DFT results

α-cristobalite SiO2(101) with 4.9 single silanols per nm², band of the bend of CH bonded to two C and Ru (the lower in wavenumber of 2 such; one mode per cell) at the reacting site after the step O-H* + Ru(EtCp)(dmpd) → O-Ru(dmpd)* + EtCpH (dmpd = 2,4-dimethylpentadienyl), 1.6 nm² cell | r²SCAN+rVV10 (remark: such values missed their lab check in r2SCAN+rVV10; the product may have lower forms) | band position (harmonic approximation) 934 cm⁻¹